Within DFT-PBEsol, orthorhombic Pb₂ZrTiO₆ [Amm2] (at 10 GPa) is found to have a volume of 13 Å³ per atom.
Within DFT (LDA), trigonal CdNiO₂ [P3m1] is found to have a formation energy of -0.8 eV per atom.
α-HFeO₂ was studied in WC, where its magnetic moment equals 0.0 μB per atom.
rhombohedral RbLaS₂ [R3̄m] was studied in DFT-PBEsol, where its static dielectric constant equals 13.